DFT results

HSE06+D3 run on Ne (space group Fm-3m) (remark: doubtful: the pseudopotential, basis or grid may have caused an error) finished: G_VRH = 2.28 GPa, modulus of elasticity (Hill average) = 5.92 GPa, elastic modulus C11 = 6.73 GPa, elastic modulus C12 = 3.92 GPa, elastic modulus C44 = 3.16 GPa
SevenNet-0 (machine-learned potential) run on FeRuZn4 (space group Pmmm, No. 47) finished: G_VRH = 17.98 GPa, modulus of elasticity (Hill average) = 50.99 GPa, ν_H = 0.418, polycrystalline P-wave velocity = 3.924 km s⁻¹, transverse wave speed c_T in a polycrystalline solid = 1.476 km s⁻¹, Debye temperature (elastic) = 206.8 K
r2SCAN meta-GGA run on AuCs5O2Se (space group P4/mmm, No. 123) finished: G_VRH = 8.51 GPa, modulus of elasticity (Hill average) = 22.56 GPa, elastic modulus C11 = 37.45 GPa, elastic modulus C12 = 8.48 GPa, elastic modulus C13 = 13.93 GPa
Stillinger-Weber (force field) run on ordered Hg0.75Zn0.25S (space group Amm2, No. 38) finished: G_VRH = 22.67 GPa, modulus of elasticity (Hill average) = 61.26 GPa, ν_H = 0.351, polycrystalline P-wave velocity = 3.769 km s⁻¹, transverse wave speed c_T in a polycrystalline solid = 1.806 km s⁻¹, Debye temperature (elastic) = 210.3 K
SevenNet-0 (machine-learned potential) run on BiLi3O4 (space group I4/mmm, No. 139) finished: G_VRH = 62.76 GPa, modulus of elasticity (Hill average) = 148.8 GPa, elastic modulus C11 = 206.0 GPa, elastic modulus C12 = 40.00 GPa, elastic modulus C13 = 35.19 GPa, elastic modulus C33 = 108.5 GPa
DFT (PBEsol) run on perovskite magnesium metagermanate (space group Pnma, No. 62) finished: G_VRH = 117.0 GPa, modulus of elasticity (Hill average) = 293.8 GPa, ν_H = 0.256, polycrystalline P-wave velocity = 8.282 km s⁻¹, transverse wave speed c_T in a polycrystalline solid = 4.742 km s⁻¹ [experiment: MgGeO3 (ilmenite structure, R-3): longitudinal speed of sound = 7.97 km/s (polycrystal), transverse speed of sound = 4.21 km/s (polycrystal)]
r2SCAN meta-GGA run on Li4SnS4 (space group I-42m) finished: G_VRH = 12.48 GPa, modulus of elasticity (Hill average) = 31.77 GPa, elastic modulus C11 = 52.27 GPa, elastic modulus C12 = 14.83 GPa, elastic modulus C13 = 17.29 GPa
MACE-MPA-0 (machine-learned potential) run on Ru3AgCu2 (space group P3m1) finished: G_VRH = 76.99 GPa, modulus of elasticity (Hill average) = 202.0 GPa, elastic modulus C11 = 339.7 GPa, elastic modulus C12 = 141.5 GPa, elastic modulus C13 = 100.9 GPa, elastic modulus C33 = 268.1 GPa
PET-OMat-S (machine-learned potential) run on HfTaW2C4 (space group C2/m) finished: G_VRH = 196.3 GPa, modulus of elasticity (Hill average) = 485.6 GPa, ν_H = 0.237, polycrystalline P-wave velocity = 6.282 km s⁻¹, transverse wave speed c_T in a polycrystalline solid = 3.688 km s⁻¹, Debye temperature (elastic) = 544.9 K
LDA+U run on Cs2NaCrF6 (space group Fm-3m) finished: G_VRH = 28.89 GPa, modulus of elasticity (Hill average) = 74.07 GPa, elastic modulus C11 = 92.26 GPa, elastic modulus C12 = 38.83 GPa, elastic modulus C44 = 30.44 GPa, max. atomic spin moment m_s = 2.800 μB
PET-OMAD-S (machine-learned potential) run on Li3PSe4 (lithium tetraselenophosphate) (space group I-42m, No. 121) finished: G_VRH = 7.79 GPa, modulus of elasticity (Hill average) = 21.47 GPa, elastic modulus C11 = 38.41 GPa, elastic modulus C12 = 24.34 GPa, elastic modulus C13 = 27.01 GPa, elastic modulus C33 = 31.01 GPa
PET-MAD-S 1.6 (machine-learned potential) run on H6TiZn (space group Fm-3m, No. 225) (remark: doubtful: the cell is unstable against strain in DFT) finished: G_VRH = 27.22 GPa, modulus of elasticity (Hill average) = 69.79 GPa, elastic modulus C11 = 110.4 GPa, elastic modulus C12 = 24.86 GPa, elastic modulus C44 = 19.95 GPa, ν_H = 0.282